Calculated properties

DFT-PBEsol gives the band of the symmetric C-H stretch of CH3 bonded to Si (2 modes per cell) at the reacting site after the step O-H* + SiMe3(NEt2) → O-SiMe2(NEt2)* + CH4 on amorphous SiO2 with 4.1 OH per nm² (1.5 nm² cell) (remark: such values missed their lab check in r2SCAN+rVV10; one small patch, and a learned potential made the glass; the product may have lower forms) a mean harmonic wavenumber weighted by IR intensity of 2952 cm⁻¹. rev-vdW-DF2 gives an ordered monolayer of the phosphonic acid C6H6F9O3P (R-PO(OH)2 → RPO3H* + ½ H2, R = 1H,1H,2H,2H-perfluorohexyl) on clean Au(111) (surface density 2.75 molecules per nm², 1 in each cell) (remark: not checked against measurements; without the herringbone reconstruction) an energy change per molecule on reaction of the gas with the uncoated surface (negative if energy is released) of -0.79 eV, an area-normalised energy of reaction between the uncoated substrate and the vapour (negative when exothermic) of -2.2 eV/nm² and a φ (uncoated substrate) of 5.48 eV.